DFT results

formula & space group & system & theory & remark & γ$_{surf}$ [J/m2] \\
\hline
Nb5Mo & C2/m & (30-1) surface & r2SCAN meta-GGA & - & 2.3 \\
CrB-type HfPt(010) surface & - & - & r2SCAN+rVV10 & - & 2.1 \\
Ta$_{4}$GaB(110) surface & P4/mcc & - & r2SCAN meta-GGA & - & 3.0 \\
Fe3CoAl4 & I4/mmm & (110) surface & r2SCAN meta-GGA & - & 2.0 \\
BaNbS$_{3}$(10-10) surface & P6$_{3}$/mmc & - & r2SCAN+rVV10 & - & 0.4 \\
K$_{2}$CuAsSe$_{4}$(001) surface & Fddd & - & r2SCAN meta-GGA & - & 0.2 \\
AlSiCN(010) surface & Pmc2$_{1}$ & - & r2SCAN+rVV10 & - & 2.2 \\
HfPtAl(11-20) surface & P-62m & - & r2SCAN meta-GGA & - & 2.0 \\
LuNiRu & Imma & (121) surface, no spin & r2SCAN meta-GGA & - & 2.0 \\
Ca5Al6O14 & Cmc21 & (021) surface & r2SCAN meta-GGA & perhaps lowered by a distortion & 1.4 \\
Nb3AlC2 & P63/mmc & (0001) surface & r2SCAN meta-GGA & - & 2.4 \\
CsAgSe4 & P212121 & (014) surface & r2SCAN+rVV10 & - & 0.3 \\
La$_{7}$BiTa$_{8}$O$_{8}$N$_{16}$(101) surface & Fmm2 & - & r2SCAN meta-GGA & - & 1.4 \\
CO(211) surface & Pnma & - & r2SCAN+rVV10 & - & 0.1 \\
Sr(OH)$_{2}$(101) surface & Pnma & - & r2SCAN+rVV10 & - & 0.5 \\
Zr6Sb2N & C2/m & (112) surface & r2SCAN meta-GGA & - & 1.6 \\
AsTe(210) surface & Fm-3m & - & r2SCAN+rVV10 & - & 0.4 \\
Ni2Mn3O8 & C2/m & (100) surface & r2SCAN+U+rVV10 & - & 0.9 \\
Heusler Au2ZrIn & Fm-3m & (211) surface & r2SCAN+rVV10 & - & 1.5 \\
Ti$_{6}$InBi(312) surface & Pm-3 & - & r2SCAN meta-GGA & - & 1.7 \\
Fe$_{8}$Ni(33-2) surface & C2/m & - & r2SCAN meta-GGA & - & 2.7 \\
RuSi8As8S7 & P1 & (01-1) surface & r2SCAN+rVV10 & may be polar & 0.4 \\
Zr2TaB6 & P6/mmm & (10-12) surface & r2SCAN meta-GGA & - & 3.0 \\
YMg$_{4}$Cu(230) surface & Cmmm & - & r2SCAN meta-GGA & - & 1.0 \\